Calculated properties

Within r2SCAN meta-GGA, interstitial oxygen in low-density amorphous InGaZnO4 (5.53 g/cm³) (at a site where it rests at charge 0 as a peroxide ion, with O bonded to Ga at 1.99 Å, Zn at 2.10 Å, Zn at 2.43 Å, and O bonded to Zn at 1.98 Å, Zn at 2.01 Å, Fermi level at the conduction band minimum, against ½O2) (remark: a learned potential made the glass; not checked against measurements, and a related check on crystals missed; one site in one model) is found to have an energy of formation for charge state 0 of 0.17 eV and an energy of formation for charge state -2 of -1.45 eV.
the isolated neutral Ba–Lu diatomic system (lowest electronic state found) was studied in scalar-relativistic r²SCAN, where its energy gap between the two lowest electronic configurations found at 0.5 Å equals 0.88 eV, its energy gap between the two lowest electronic configurations found at 0.6 Å equals 0.11 eV, its energy gap between the two lowest electronic configurations found at 0.8 Å equals 0.41 eV, its energy gap between the two lowest electronic configurations found at 0.9 Å equals 0.25 eV, its energy gap between the two lowest electronic configurations found at 1 Å equals 0.82 eV and its energy gap between the two lowest electronic configurations found at 1.1 Å equals 0.84 eV.
W(CO)6 adsorbed on a full inhibitor layer of butanethiol (bound by BuSH → C4H9S* + ½ H2; 5.6 per nm²), less one molecule per cell, on clean TiN(100) (1.78 nm² cell) was studied in optB88-vdW//r²SCAN+rVV10 (remark: not checked against measurements; a structure isn't fully relaxed; the reference layer relaxed to a lower form), where its ΔE_ads for the molecularly adsorbed state (negative = stable) equals -0.63 eV.
Within harmonic transition-state theory on RPBE//rev-vdW-DF2, Cl atom transfer from adsorbed CoCl2 to the Si-terminated CoSi2(111) surface, leaving CoCl* is found to have a log10(kf/s⁻¹) at 200 °C of 9.4, a log10(kf/s⁻¹) at 300 °C of 10.0, a log10(kf/s⁻¹) at 400 °C of 10.4, a log10 of the backward rate constant in site⁻¹ s⁻¹ at 300 °C and unit coverages of 9.6 and a log10 of the reaction probability per gas-surface collision at 300 °C of 0.0.
The reaction O-H* + HfCp(NMe2)3 → O-Hf(C5H5)(NMe2)2* + HNMe2 (HfCp(NMe2)3 = (cyclopentadienyl)tris(dimethylamido)hafnium) at a full inhibitor layer of trimethoxy(propyl)silane (bound by Si(nPr)(OMe)3 + H* → SiC5H13O2* + CH4O; 2.8 per nm²), less one molecule per cell, on a-SiO2 with a surface OH coverage of 4.1 per nm² (1.45 nm² cell) was studied in HSE06-D3(BJ)//r²SCAN+rVV10 (remark: not checked against measurements; one patch of a glass that a learned potential made; the slab has a lower form), where its reaction energy from the separated reactants to the separated products equals -0.63 eV.
Within r²SCAN+rVV10//rev-vdW-DF2, CH3OH adsorbate on RuAl(100), Al-terminated (remark: the same calculation in rev-vdW-DF2 missed its lab check) is found to have an adsorption energy, with more negative values meaning stronger binding of -0.85 eV and an energy of formation from CH4(g), H2O(g) and H2(g) of 0.42 eV.
Within B2GP-PLYP-D3(BJ)//ωB97X-D3(BJ), the gas-phase dissociative ionization e⁻ + ZnEtCl → ZnCl + C2H5⁺ + 2 e⁻ (remark: not checked against measurements) is found to have a minimum energy thermochemically required for the reaction at 0 K of 10.98 eV.
A nitrogen monovacancy paired with an aluminum monovacancy in w-AlN (charge +3, spin 3/2, about Cs symmetry, nucleus: Al with 4 N at 1.87 to 1.90 Å, 1.9 Å from the atom with the most spin, mean of 2 alike) was studied in PBEsol on HSE06 geometries (remark: a state with opposed spins is lower; the ground state is unsure), where its e²qQ/h of ²⁷Al equals 3.67 MHz and its N↑ − N↓ in the atom's Voronoi cell equals 0.004 electrons.
Within B3LYP-D4/C-PCM, the first transition state in the aqueous cleavage of the Si-C bond of Si(OH)3-CH2Cl (a cluster model of a low-k film, as made or after a plasma) by water (3 further explicit waters, in pure water, associative path; at this point: Si-O forms) is found to have a Si-C bond distance (bond to the leaving group) of 1.887 Å, an imag. freq. (abs. value) of 122 cm-1, an interatomic distance r(Si-O) for the developing bond of 2.300 Å and a bond angle between the attacking and departing groups of 79 °.
A surface Al atom (bonded to 3 O, and to F of the adsorbate; 0.2 Å above the adsorbate-free surface's top heavy atom) beside intact adsorbed CHF3 on bare α-Al2O3(0001) (coverage 0.73 per nm²) was studied in r²SCAN ΔSCF on r²SCAN+rVV10 geometries (remark: its lab check passed, but had no case like this; its calibration, in a metal, may not carry over), where its Al 2p3/2 core-electron binding energy (CEBE) from the adsorbate-free substrate's vacuum level on a scale anchored to one measured line equals 79.04 eV.
Within DD-PBE0 on HSE06 geometries, substitutional silver in c-Si (charge 0, spin 1/2, about Cs symmetry, nucleus: Ag with 4 Si at 2.45 to 2.48 Å, part of the defect, 2.47 Å from the atom with the most spin) (remark: transition-metal guests' couplings missed their lab check; not the lowest state that a search found; not HSE06's ground state; may be spin-contaminated; sensitive to the k-mesh; rough, as it's sensitive to the k-mesh) is found to have a ¹⁰⁷Ag isotropic hyperfine parameter A_iso of 18.5 MHz and an anisotropic ¹⁰⁷Ag hyperfine constant b (A∥ = a + 2b) of 29.7 MHz.
Within r²SCAN with semicore states, an O atom (bonded to 2 In and 2 Zn at 1.98 to 2.21 Å) in amorphous In-Zn oxide (In:Zn = 1:3) (defect-free, quenched sample 2) (remark: such values missed their lab check; a learned potential made the glass) is found to have a ¹⁷O QCC (C_Q) of 1.43 MHz.
A Si dangling bond (backed by three Si, a model of the Pb1 centre) (charge +1; 1.4 Å into the Si from the interface; nearest its centre are Si at 0.0 Å, Si at 2.3 Å and Si at 2.3 Å) in a stack of SiO2 on Si(001) under 1.5% biaxial tension was studied in PBEsol on HSE06 geometries (remark: atoms' shifts narrowly missed their lab check; one small model of the interface), where its defect-induced initial-state O 1s CLS of a single atom at 3.9 Å from the centre of the defect equals 0.35 eV.
RhSi growth on the Si-terminated (011) surface of MnP-type RhSi (lattice parameters b < a < c) by thermal ALD with [RhCl(CO)2]2 first and SiH4 second (doses: 10 Pa for 2 s then 100 Pa for 10 s, with 5 s purges) was studied in a mean-field microkinetic model on optB88-vdW//rev-vdW-DF2 (worse than guessing on published processes) (remark: this model missed its lab check; growth from the precursor alone may be false; the model has no sink for the precursor's carbon, so any that stays limits growth; some by-products' volatility is assumed; saturation is unsure, as dense layers rebuild the surface; no growth of RhSi, with solid SiO2 favoured; that may be false, as this functional puts deposition too far uphill), where its net Rh GPC at 100 °C equals 0.00 atoms/nm² and its net Si GPC at 100 °C equals 0.00 atoms/nm².
Within HSE06 hybrid DFT, a magnesium-for-silicon substitution in Si2CN4 [Aea2, No. 41] is found to have an emission FWHM at 300 K for electron capture in charge state -1 of 0.78 eV.
dissociation of adsorbed SiBr2Cl2 into SiBrCl2* and Br* on Si-terminated t-WSi2(112) (tetragonal) was studied in harmonic transition-state theory on RPBE//rev-vdW-DF2, where its log10 of the backward rate constant in site⁻¹ s⁻¹ at 300 °C and unit coverages equals -6.4 and its log10 of the reaction probability per gas-surface collision at 300 °C equals -12.2.
the reaction Al(N(CH3)2)(Cp)* → Al(N(CH3)2)* + (Cp)* on Al-terminated θ-CuAl2(001) was studied in rev-vdW-DF2 (remark: this method missed its lab check), where its transition-state energy relative to the adsorbed reactant equals 0.56 eV.
Within RPBE//rev-vdW-DF2, hydrogen transfer from adsorbed CH3NH to the Si-terminated (10-11) surface of hexagonal MoSi2 to form adsorbed CH3N (remark: not checked against measurements) is found to have a ΔE_rxn (species adsorbed separately) of 0.15 eV.
Within harmonic transition-state theory on rev-vdW-DF2, NH3(a) → NH2(a) + H(a) on the Mo(110) surface with a preadsorbed oxygen density of 10.7 atoms/nm² (1.12 nm² cell) (remark: this method missed its lab check on clean surfaces' barriers; the layer has a lower arrangement that the search missed; the barrier may be too high, as the path starts above the reactants' lowest state; any barrier to entering the layer is left out) is found to have a base-10 logarithm of the reaction probability per incident gas molecule at 300 °C, if not blocked by the layer of -1.7.
Within r²SCAN+rVV10, fluorinated wurtzite ZnO(0001), with 5.6 bridging F per nm², after adsorbing 7.4 HF per nm² (1.08 nm² cell) (remark: a rebuilt layer, which a real surface needn't reach; the polar slab has an unscreened field) is found to have a mean Bader charge before modification of surface Zn bonded to 1 F of the added atoms of 1.32 e, a Q_Bader (mean, after modification) of surface Zn bonded to 1 added F of 1.35 e, an average intact back-bond distance to F and O prior to modification, for surface Zn subsequently coordinated by 1 added F of 2.028 Å and an average length of intact back bonds to F and O after modification, for surface Zn bonded to 1 added F of 2.012 Å.
Within ωB97M-V/SMD//B3LYP-D4, the aqueous cleavage of the Si-Si bond of Si(OH)-Si across the dimer of a nine-atom cage cut from Si(100) and capped with H (a cluster model of silicon) by HF (3 further explicit waters, etchant at 1 mol/L, associative path) (remark: this method missed its lab check; the change with temperature is unreliable) is found to have a ΔG‡(80 °C, largest rise from reactants or any earlier minimum) of 65.9 kJ/mol and a common logarithm of the transition-state theory (TST) rate per bond per second in 1 molar etchant at 80 °C of 3.1.
Within r²SCAN+rVV10, the reaction PH3(g) → PH2* + H* (dissociative adsorption) at the two atoms of one dimer (bare Si and bare Si) on clean Si(001)-2×1, with one Ge atom in the nearest like top site that isn't bonded to the site (2.36 nm² cell) (remark: not checked against measurements; the adsorbed state is at another site) is found to have a binding energy before reaction (negative if bound) of -1.36 eV.
Within r²SCAN+rVV10//rev-vdW-DF2, the formation of one Zn adatom and one surface-bound acac ligand from Zn(acac) adsorbed on Ir(111) (acac: acetylacetonate) (remark: the same calculation in rev-vdW-DF2 missed its lab check) is found to have a transition-state energy relative to the adsorbed reactant of 0.76 eV.
an unsupported 8-cation-layer (101) slab cleaved from ferroelectric o-Hf0.5Zr0.5O2 (Pca21) (polar axis c, Hf and Zr in alternate planes, bare) was studied in one-shot HSE06 on r²SCAN+rVV10 orbitals and geometries (remark: not checked against measurements; the k-mesh can miss a band edge), where its electron affinity from the bulk CBM at the positive polar surface equals 0.62 eV and its Eea relative to the bulk conduction-band edge (negatively polarised face) equals 2.75 eV.
Within r²SCAN on r²SCAN+rVV10 geometries, a free-standing (100) film of 6 cation layers cut from polar orthorhombic (Pca21) ZrO2 (polar axis c, 1×2 cell, bare, doped with 1 Si for Zr per 51 Å² cell, dopants in the outermost cation layer) (remark: not checked against measurements) is found to have an E_sol (α-cristobalite in, m-ZrO2 out) of 0.004 eV per Si and an E_vac offset change vs. undoped film (dopant-side face − far face) of 0.88 eV.
Within r²SCAN with HSE06 band edges + a hydrogenic model with r²SCAN's band mass, boron in an interstitial position in rutile SnO2 (in the growth that favours it most, with chemical potentials relative to the elements of -2.24 eV for B) (remark: a lower state may be missing; not checked against measurements) is found to have a defect formation energy at the valence band maximum (q = +2) of -3.37 eV, a defect formation energy at the valence band maximum (q = +1) of -0.61 eV and a defect formation energy at the valence band maximum (q = 0) of 2.21 eV.
adsorbed AlCl3 on 4H-SiC(0001):H with every surface Si site bearing one H (coverage 1.02 per nm², intact) was studied in r²SCAN+rVV10, where its sum of the net atomic Bader charges over the adsorbate equals -0.01 e and its E_vac(after adsorption) − E_vac(before adsorption) equals 0.77 eV.
gaseous RuClBr2⁻ (quintet, anion of: dibromochlororuthenium) was studied in ωB97X-D3(BJ), where its mode 1 harmonic frequency (6 modes sorted low to high) equals 48 cm-1, its mode 2 harmonic frequency (6 modes sorted low to high) equals 60 cm-1, its mode 3 harmonic frequency (6 modes sorted low to high) equals 73 cm-1, its mode 4 harmonic frequency (6 modes sorted low to high) equals 204 cm-1, its mode 5 harmonic frequency (6 modes sorted low to high) equals 244 cm-1 and its mode 6 harmonic frequency (6 modes sorted low to high) equals 319 cm-1.
Within PBEsol on HSE06 geometries, an aluminum-for-silicon substitution in hafnon (HfSiO4) (charge 0, spin 1/2, about Cs symmetry, nucleus: Hf with 8 O at 2.05 to 2.29 Å, 2.2 Å from the atom with the most spin) (remark: a lower, rearranged state exists) is found to have a N↑ − N↓ in the atom's Voronoi cell of -0.007 electrons.
Within B2GP-PLYP-D3(BJ)//ωB97X-D3(BJ), the gas-phase dissociative electron attachment e⁻ + YCl3(C2H4) → YCl2(C2H4) + Cl⁻ (remark: not checked against measurements) is found to have a minimum energy thermochemically required for the reaction at 0 K of 1.36 eV.
Within r2SCAN meta-GGA, Co at the Σ13 (510) symmetric tilt grain boundary about [001] in fcc Cu (substituting on the most compressed Cu site, one solute atom per 0.98 nm²) (remark: this method missed its lab check) is found to have a solute segregation energy, referenced to a substitutional site in bulk Cu (negative values favour segregation) of 0.09 eV.
tetragonal (P42/nmc) ZrO2 (clamped to the polar phase's (001) plane at 0% biaxial strain, in its own lowest orientation) was studied in r2SCAN meta-GGA (remark: the same calculation in r2SCAN+rVV10 missed its lab check), where its mean static relative permittivity at constant strain equals 59.6, its static εzz at fixed strain, z along the film normal and the fourfold axis normal to z equals 81.7, its ε_min^S (static, smallest principal value) equals 17.7, its ε2^S (static, ε1^S ≤ ε2^S ≤ ε3^S, principal values) equals 79.5 and its largest principal static dielectric constant at fixed strain equals 81.7.